Computed values

Compound & Symmetry & System & Functional & Remark & Result \\
\hline
bare GaSb(110) & - & etch step *SbH + HBr(g) → Br (on 1 Ga) + *SbH-H (HBr splitting its H-Br bond; once the site has reacted with 1 HBr), 1.58 nm² cell & r2SCAN+rVV10 & - & Δμ_z per cell (TS − initial surface, z pointing out of the surface) -0.09 e Å; dipole change Δμ per cell along the outward surface normal (adsorbed-product state minus starting surface) -0.15 e Å \\
CH3OH* → CH2OH* + H* on Ru(0001) already carrying 2.0 × 10¹⁴ CH2CHCHCH2/cm² & - & surface cell area 1.02 nm² & harmonic transition-state theory on optB88-vdW//rev-vdW-DF2 & the same calculation in rev-vdW-DF2 missed its lab check on clean surfaces' barriers; any barrier to entering the layer is left out & log10(reaction probability per collision from the gas) at 300 °C, site blocking by the layer ignored -4.6 \\
monoclinic HfO2 & P21/c & Zr on Hf's site next to interstitial Cu, in its lowest form at each charge & DD-r2SCAN & not checked against measurements & relaxation volume in charge state +2 with the Fermi level at the valence band maximum 6.9 Å3; V_rel (q = +2, E_F = CBM) 9.4 Å3 \\
a-SiO_x with x = 1.5 (simulation cell: Si44O66) & - & reaction Si-Si + H2 → Si-H + H-Si of one molecule with one Si-Si bond, at one 2.34 Å bond picked as typical, with the attacked Si bonded to 2 O and 2 Si, and the leaving Si to 4 Si at angles of 96°, 97° and 104° to the bond, before the molecule comes & r2SCAN+rVV10 & the glass is a bond-switching model & q_Bader(attacked Si) 1.58 e; Bader charge on the leaving Si atom 0.24 e \\
an O vacancy holding two H in amorphous InGaZnO4 of low density (4.75 g/cm³) & - & mean over sites & HSE06 (relaxed in HSE06) + transition-state theory with r2SCAN prefactors & a learned potential made the glass; not checked against measurements; a larger cell would probably lower r2SCAN's barrier at some sites & common logarithm of the lowest-barrier rate per second for two H on metal sites combining into H2, q = 0, 100 °C -5.3; common logarithm of the lowest-barrier rate per second for two H on metal sites combining into H2, q = 0, 250 °C 0.0; common logarithm of the lowest-barrier rate per second for two H on metal sites combining into H2, q = 0, 400 °C 3.0 \\
gas-phase dissociative ionization e⁻ + NbCl5(SMe2) → NbCl5 + Me2S⁺ + 2 e⁻ & - & - & ωB97M-V//ωB97X-D3(BJ) & not checked against measurements & minimum energy thermochemically required for the reaction at 0 K 9.43 eV \\
hydroxylated monoclinic ZrO2 (-111) facet with 4.5 μ-OH groups per nm² & - & surface O atom (bonded to H and Zr, and to Al of the adsorbate; 0.8 Å above the adsorbate-free surface's top heavy atom) beside intact adsorbed AlCl3, adsorbed at a surface density of 0.75 × 10¹⁴ per cm² & PBEsol ΔSCF on r2SCAN+rVV10 geometries & its lab check passed, but had no case like this; a bond of the surface opens & O 1s BE (vs. E_vac of the adsorbate-free surface, one-point calibration to experiment) 536.82 eV; O 1s core-level shift with respect to the substrate line 1.99 eV \\
ZrF4 + SiCl3 → ZrF3 + SiCl3F (abstraction, gas phase) & - & - & transition-state theory with Eckart tunneling on PW6B95-D3(BJ)//ωB97X-D3(BJ) & not checked against measurements & log₁₀ of the second-order rate constant (cm³ molecule⁻¹ s⁻¹) in the infinite-pressure limit at 100 °C -17.3; log₁₀ of the second-order rate constant (cm³ molecule⁻¹ s⁻¹) in the infinite-pressure limit at 200 °C -16.7; log₁₀ of the second-order rate constant (cm³ molecule⁻¹ s⁻¹) in the infinite-pressure limit at 300 °C -16.3; log₁₀ of the second-order rate constant (cm³ molecule⁻¹ s⁻¹) in the infinite-pressure limit at 400 °C -16.0 \\
gas-phase dissociative ionization e⁻ + W(CO)4(PMe3) → W(CO)3(PMe3) + CO⁺ + 2 e⁻ & - & - & B2GP-PLYP-D3(BJ)//ωB97X-D3(BJ) & not checked against measurements & minimum energy thermochemically required for the reaction at 0 K 16.10 eV \\
amorphous Ga-Zn oxide (Ga:Zn = 1:2) & - & O atom (neighbours Ga at 1.87 Å (which has 4 O), Zn at 1.93 Å (4 O), Zn at 2.00 Å (5 O), Zn at 2.01 Å (4 O)), defect-free, quenched sample 2, 1 eV broadening, energy scale calibrated to ZnO's measured peak & LAK with a full core hole on r2SCAN geometries & not checked against measurements; a learned potential made the glass & X-ray absorption cross-section σ at O K-edge peak 1 of 2 1.07 Mb; X-ray absorption cross-section σ at the 2nd of 2 O K-edge peaks 1.06 Mb \\
Pca2₁ HfO2 with 6.25% Sc on cation sites, compensated by vacancies on 1.56% of O sites & - & ε = +2% (biaxial), (111) film, Hf30Sc2O63 SQS supercell, uniform P reversal, spacer and polar layers trading places & r2SCAN+rVV10 & not checked against measurements & energy of the polarization-reversed state with respect to the starting state, for a fixed dopant arrangement 4.6 meV per formula unit; spontaneous polarization P_s (half the switched charge along c) 44.3 μC/cm²; out-of-plane spontaneous polarization 25.2 μC/cm² \\
the reaction SiH3Cl* → SiH2Cl* + H* on Si-terminated CoSi2(111) precovered with 3.4 (EtCp) per nm² & - & 1.49 nm² cell & harmonic transition-state theory on optB88-vdW//rev-vdW-DF2 & the same calculation in rev-vdW-DF2 missed its lab check on clean surfaces' barriers; the layer has a lower arrangement that the search missed; DFT didn't follow the whole path & log10 of the forward rate constant in s⁻¹ at 200 °C -4.4; log10 of the forward rate constant in s⁻¹ at 300 °C -1.7; log10 of the forward rate constant in s⁻¹ at 400 °C 0.2; log10(reaction probability per collision from the gas) at 300 °C, site blocking by the layer ignored -13.6 \\